1. Pnma Sr2Si(100) on 4H SiC(10-10): r²SCAN+rVV10 work of separation (WoS) 1.74 J/m2, smallest cross-interface atomic separation 2.52 angstrom, interfacial dipole -2.97 eV
2. tetragonal YSi2 (101)/BaMg2P2 (0001) interface, lattice match 3: r²SCAN+rVV10 (remark: this method failed a lab check: work of separation) work of separation (WoS) 1.15 J/m2
3. hexagonal NbN (10-12)/NiO (100) interface: r²SCAN+rVV10 (remark: this method failed a lab check: work of separation) work of separation (WoS) 3.01 J/m2
4. SmSF (001)/InP (100) heterojunction: r²SCAN+rVV10 with HSE06 band edges (remark: 4f levels left out) valence band offset Ev(SmSF) − Ev(InP) -1.83 eV, conduction band offset Ec(SmSF) − Ec(InP) -1.18 eV
5. YScO3 (001)/CuInSe2 (110) interface: r²SCAN+rVV10 work of separation (WoS) 1.19 J/m2, smallest cross-interface atomic separation 1.93 angstrom, interfacial dipole -1.34 eV
6. Cmcm KCuO2(010) on I-42d CuInSe2(110): r²SCAN+rVV10 work of separation (WoS) 0.155 J/m2, smallest cross-interface atomic separation 3.31 angstrom, interfacial dipole -1.07 eV
7. Fm-3m Rh2P(111) on Pnma YF3(101): r²SCAN+rVV10 (remark: this method failed a lab check: work of separation) work of separation (WoS) 0.483 J/m2
8. CeO2 (111)/MgAl2Se4 (0001) interface: r²SCAN+rVV10 work of separation (WoS) 0.440 J/m2, smallest cross-interface atomic separation 3.35 angstrom, interfacial dipole 0.494 eV